We ran r2SCAN on r2SCAN+rVV10 geometries on a surface Ir atom (bonded to 9 Ir, and to C of the adsorbate; 0.1 Å above the adsorbate-free surface's top heavy atom) beside reacted AlHMe2 (split into CH3Al (on Ir), H (on Ir) and CH3 (on Ir)) on bare (111)-oriented iridium surface (surface concentration Γ = 0.98 nm⁻²) (remark: other products may be lower) and found that its Bader charge of Ir (ground state) is 0.08 e and its Bader charge of Ir (with the core hole, counting its charge) is -0.10 e.